Simulation summary

crystal  system  theory  remark  defect-induced change in the 3d binding energy of one yttrium atom 2.9 Å from the center of the defect (initial-state model, relative to the perfect crystal) [eV]  defect-induced change in the 3d binding energy of one yttrium atom 3.4 Å from the center of the defect (initial-state model, relative to the perfect crystal) [eV]  defect-induced change in the 3d binding energy of one yttrium atom 4.4 Å from the center of the defect (initial-state model, relative to the perfect crystal) [eV]  defect-induced change in the 3d binding energy of one yttrium atom 4.5 Å from the center of the defect (initial-state model, relative to the perfect crystal) [eV]  defect-induced change in the 3d binding energy of one yttrium atom 4.6 Å from the center of the defect (initial-state model, relative to the perfect crystal) [eV]  defect-induced change in the 3d binding energy of one yttrium atom 5.2 Å from the center of the defect (initial-state model, relative to the perfect crystal) [eV]
cubic Y2O3  Ge at the Y position paired with Zr at the Y position (Ge_Y–Zr_Y), q = 0, Y sites with Y–O = 2.28 Å (×6) and Y–O = 2.25–2.33 Å (×6), respectively  r²SCAN  such values missed their lab check, which had only other elements  0.27  -0.01  -0.23  -0.02  -0.22  0.05